ferroelectric Pca2_1 Hf$_{0.5}$Zr$_{0.5}$O$_2$(001) film sandwiched between Mo(110) electrodes under short-circuit conditions, 8 cation planes thick, ordered alloy, bcc Mo strained to fit the film, abrupt single-domain model, polarization counted from cubic fluorite, polarized from bottom to top, with one O vacancy between cation planes 1 and 2 from the bottom, on a site that is threefold in the bulk, one per 79 Å², neutral cell, planes counted from the interface that the polarization points away from; r²SCAN+rVV10 (remark: not checked against measurements); Bader charge averaged over the cations in cation plane 1 2.35 e; Bader charge averaged over the cations in cation plane 2 2.66 e; Bader charge averaged over the cations in cation plane 3 2.67 e; Bader charge averaged over the cations in cation plane 4 2.67 e; Bader charge averaged over the cations in cation plane 5 2.67 e; Bader charge averaged over the cations in cation plane 6 2.67 e
the reaction CH2CHCHCH2O* + O* → CH2CHCCH2O* + OH* on Ru(10-15); r²SCAN+rVV10//rev-vdW-DF2 (remark: the same calculation in rev-vdW-DF2 missed its lab check); E$_{act}$ vs. separately adsorbed reactants 1.95 eV